Computed values

compound; space group; system; theory; remark; result
mono-Br-terminated Si(111), one Br per top-layer Si; -; etch step (*Si)3SiBr + Br(g) → (*Si)2SiBr2 + *Si• (Br• breaking the Si-Si back bond), cell area 1.15 nm²; HSE06-D3(BJ)//r²SCAN+rVV10; "this method missed its lab check on barriers; a higher saddle may lie on the way; a ligand bridges two atoms, which the equation doesn't show; a lower path may exist; its electronic state is in doubt; other bonds change too; semilocal DFT tends to lower or remove radicals' barriers; the product isn't quite the equation's; the saddle covers only part of the step"; barrier height for the reverse reaction 0.18 eV
gaseous InBr3(NCMe); -; name: (acetonitrile)tribromoindium; binary-encounter-Bethe (BEB) theory on Hartree-Fock orbitals with an ωB97M-V threshold; not checked against measurements; "maximum total electron ionization cross section σ_max 21.7 Å²; electron ionization (EI) cross-section peak energy 66 eV"
single Mg adatom on bare α-quartz SiO2(0001), closed by siloxane bridges; -; -; transition-state theory on HSE06//r²SCAN+rVV10; "the same calculation in r2SCAN+rVV10 missed its lab check on barriers; the prefactor is assumed, and may be tenfold off; only a scale, as the barrier is under 3 kT"; "single-path hopping rate in the most favourable direction at 25 °C 5.5e+12 s⁻¹; single-path hopping rate in the most favourable direction at 100 °C 7.1e+12 s⁻¹; single-path hopping rate in the most favourable direction at 250 °C 1e+13 s⁻¹; single-path hopping rate in the most favourable direction at 400 °C 1.3e+13 s⁻¹"
wz-AlN:Zn,V with 25% Zn and 12.5% V as percentages of all cation sites; -; σ = 0, single SQS configuration, Al30Zn12V6N48; HSE06; -; stiffened longitudinal acoustic velocity along c 8.77 km s⁻¹
P3 Rh1; Im-3; r2SCAN-relaxed structure; GGA-PBEsol; its Fermi surface is small, so slight doping could change this greatly; "Sharvin conductance per unit area through the (001) plane 0.0436 ×10¹⁵ S/m²; Sharvin conductance per unit area through the (110) plane 0.0430 ×10¹⁵ S/m²; Sharvin conductance per unit area through the (111) plane 0.0435 ×10¹⁵ S/m²"
gas-phase dissociation HfF4(PH3)⁺ (in loosely held pieces) → HfF4 + PH3⁺; -; -; ωB97M-V//ωB97X-D3(BJ); not checked against measurements; E_diss at 0 K 0.44 eV
MgO; Fm-3m; Ni on Mg's site, charge +2, no free-carrier scattering, 1e20 defects/cm³; PBEsol (partly with r²SCAN force constants) + T-matrix and Boltzmann transport; the same calculation in r2SCAN missed its lab check on dopants that give free carriers; phonon thermal conductivity at 300 K with the defect's mass mismatch but unchanged force constants 46.8 W/mK
H–Ca pair (neutral atoms, isolated); -; lowest state identified, spin-unrestricted SCF; scalar-relativistic r²SCAN; -; 2M_S at R = 1.5 Å 1
C1 Mo1; P-6m2; Al substituting for C; RPBE on r²SCAN geometries; not checked against measurements; E_sol(Al), μ_Al = E_bulk(Al), μC = E(diamond) 5.19 eV
RP-structured Ca3Zr2O7; -; (001) film at 0% biaxial strain, space group Cmc21; r²SCAN+rVV10; not checked against measurements; "average bond length at the Ca sites 2.382 Å; shortest Ca bond length 2.248 Å; effective number of nearest neighbors around Ca 5.5; max. Ca displacement from ideal site 0.40 Å; average bond length at the Zr sites 2.099 Å; shortest Zr bond length 2.071 Å"
gas-phase dissociative electron attachment e⁻ + BH2(SiMe3) → BH2 + SiMe3⁻; -; -; CCSD(T)//ωB97X-D3(BJ); not checked against measurements; thermodynamic threshold (T = 0 K) 2.80 eV
freestanding (111)-oriented ZrO2 thin film 5 cation layers thick, cut from the ferroelectric orthorhombic Pca2_1 phase; -; polar direction c, N-for-O substitution on the positive side and F-for-O on the negative side, each at 1 per 46 Å²; one-shot HSE06 on r²SCAN+rVV10 orbitals and geometries; "not checked against measurements; the k-mesh can miss a band edge"; "EA (bulk band edge, positive polar face) 1.99 eV; bulk-referenced electron affinity (negative polarization face) 2.30 eV"
a Ga dangling bond (backed by two As and one O) near the interface of Al2O3 on cation-terminated In0.5Ga0.5As(001); -; 0.5 Å into the In0.5Ga0.5As from interface 2, the lower cation-terminated (001) face of In0.5Ga0.5As against Al2O3, total charge 0, reaction: Ga-H + H2O → Ga-OH + H2; r²SCAN; "one path at one site in one model; an end point may not be fully relaxed; more than one step, with one saddle converged; the path dips below its end; the products have a lower arrangement; only H's modes are counted, with one too many at the saddle; not checked against measurements"; "forward-barrier shift from zero-point motion with hydrogen -0.046 eV; ZPE correction to the forward barrier (D) -0.032 eV; ZPE correction to the reverse activation energy (H) 0.083 eV; zero-point correction to the reverse barrier with deuterium 0.059 eV; ΔZPE of reaction for H -0.129 eV; zero-point energy contribution to ΔE of reaction, with deuterium -0.091 eV"
Mo(110), with half a layer of O in threefold hollows (2×1); -; Mo atom (bonded to 6 C) of intact adsorbed Mo(CO)6, coverage 0.89 per nm²; r²SCAN on r²SCAN+rVV10 geometries; at best metastable, as a reacted form is lower; "Bader atomic charge q(Mo) in the electronic ground state 1.40 e; Mo Bader charge (core-hole state, incl. hole charge) 1.09 e; ΔN_Bader of the adsorbate (core-hole state minus ground state, overestimates charge transfer) 0.71"
hydroxyl-covered (0001) face of alpha-Al2O3 bearing 15.3 bridged OH groups per square nanometre; -; intact adsorbed SiF4, 0.73 nm⁻² coverage; r²SCAN on r²SCAN+rVV10 geometries; a bond of the surface opens; change in the vacuum energy level from the adsorbate-free to the adsorbate-covered surface 1.11 eV
the reaction Ta(NH)Cl4* → Ta(NH)Cl3* + Cl* on N-terminated ε-TaN(10-11); -; -; RPBE//rev-vdW-DF2; "a bond is so stretched that an adsorbate may be little more than its pieces; the path may not begin at the reactant's pose"; forward activation barrier from the adsorbed reactant 0.07 eV
Ca1 Ni2 Si1; P6_3/mmc; r2SCAN-relaxed structure; HSE06; -; "a-axis ρ₀λ figure of merit in the constant-mean-free-path approximation 7.79 ×10⁻¹⁶ Ω m²; c-axis ρ₀λ figure of merit in the constant-mean-free-path approximation 30.1 ×10⁻¹⁶ Ω m²; resistivity-mean free path product ρλ in the constant-λ approximation (from the orientationally averaged conductivity) 10.3 ×10⁻¹⁶ Ω m²"
Mn–Au pair (neutral atoms, isolated); -; lowest state identified, spin-unrestricted SCF; scalar-relativistic r²SCAN; -; "2M_S at R = 0.8 Å 2; 2M_S at R = 0.9 Å 2; 2M_S at R = 1 Å 2; 2M_S at R = 1.1 Å 2; 2M_S at R = 1.2 Å 2; 2M_S at R = 1.3 Å 4"
CH3CH(CH3)CH3 adsorbed on the (100) facet of RuAl with Al as the terminating layer; -; -; RPBE//rev-vdW-DF2; the same calculation in rev-vdW-DF2 missed its lab check; "ΔE_ads (negative for stable adsorption) 0.13 eV; formation energy ΔEf with respect to gaseous CH4 and H2 2.50 eV"
formation of the HfO⁺/F⁻ ion pair in electron collisions with free HfOF molecules; -; -; r²SCAN-D4//ωB97X-D3(BJ); not checked against measurements; thermodynamic threshold (T = 0 K) 10.63 eV
reaction Ir(EtCp)(chd)* → Ir(cyclo[C(CHCH3)CHCHCHCH])(chd)* + H* on Ir(211) precovered with 7.7 O per nm²; -; 1.82 nm² cell, chd: 1,3-cyclohexadiene; rev-vdW-DF2; "this method missed its lab check on clean surfaces' barriers; DFT didn't follow the whole path; it binds differently on the clean surface; the clean surface's value is doubtful"; change in transition-state energy from the clean surface, with both energies relative to the gas 3.35 eV
Ni1 Si2; -; non-close-packed step running along [11-2] on the (111) surface, fluorite phase, 5-coordinate Si atom (bond cutoff 2.80 Å) on the unreconstructed (132) vicinal surface, stoichiometric steps one trilayer high, 7.6 Å wide terraces capped by a full Si–Ni–Si trilayer, edge termination favoured by PBEsol at midpoint chemical potentials, with minimum coordination 5 at Si; GGA-PBEsol; -; "displacement Δz from the ideal bulk site along the outward normal of the vicinal surface -0.10 Å; mean bond strain with respect to the bulk crystal -2.5 %"
amorphous HfO2 surface bearing 6.7 OH groups per nm²; -; "reaction MoO2Cl2 → MoO2Cl* + Cl* at a full inhibitor layer of trimethoxy(propyl)silane (bound by Si(nPr)(OMe)3 + H* → SiC5H13O2* + CH4O; 2.5 per nm²), supercell area of 1.19 nm²"; r²SCAN+rVV10; "not checked against measurements; in the adsorbed product the ligand only bridges to the surface; one patch of a glass that a learned potential made"; ΔEr for forming the adsorbed products from the non-interacting reactants -1.28 eV
atomic O adsorbed on bare tetragonal SrTiO3(001), TiO2-ended; -; adsorbate density 0.83 nm^-2; HSE06-D3//r²SCAN+rVV10; "not checked against measurements; the real surface's reconstruction is left out"; "binding energy to the surface (negative if bound) -2.47 eV; Ead referenced to 0.5 O2 0.24 eV"